{"compound": "hydroxylated α-cristobalite SiO2(101) (single silanols, 4.9 OH/nm²)", "system": "band of the antisymmetric C-H stretch of CH3 bonded to N (the lower in wavenumber of 2 such; 3 modes per cell) at the reacting site after the step O-SiMe3* + Sn(NMe2)4 → O-Sn(NMe2)3* + SiMe3(NMe2) (earlier: SiMe3(NMe2) binds at O-H and loses NMe2 as HNMe2), 1.6 nm² surface cell", "method": "rev-vdW-DF2", "remark": "not checked against measurements; the product may have lower forms", "surface-normal component of the infrared intensity per cell [km/mol]": 10}
{"compound": "otherwise H-covered Si(110)", "system": "band of the Si-H stretch of SiH bonded to three Si (one mode per cell) beside the reacting site before the step SbH3(g) → SbH2* + H* (at two bonded surface atoms (bare Si and bare Si)), 1.3 nm² cell", "method": "rev-vdW-DF2", "remark": "not checked against measurements", "surface-normal component of the infrared intensity per cell [km/mol]": 7.4}